the gas-phase protolysis Ir(acac)(CO)2 + PH3 → Ir(PH2)(CO)2 + Hacac, Hacac: acetylacetone (enol), acac: acetylacetonate | ωB97X-D3(BJ) | length of the reacting Ir–O bond in the first reactant: 2.04 Å | Mayer bond order of the reacting Ir-O bond in the first reactant: 0.94 | q_Hirshfeld(Ir) in the first reactant: 0.09 e | length of the hydrogen–phosphorus bond that reacts in the second reactant: 1.42 Å | H–P Mayer bond order in the second reactant (reacting bond): 0.98